DFT results

Crystal  Space group  Method  D(E) averaged from about 0.4 eV below to about 0.4 eV above E_F [states/eV per atom]  Configurational energy (Pmmm ordering taken as zero) [meV per atom]
W2Mo4AlGa  P1  DFT-r2SCAN  0.415  -1.125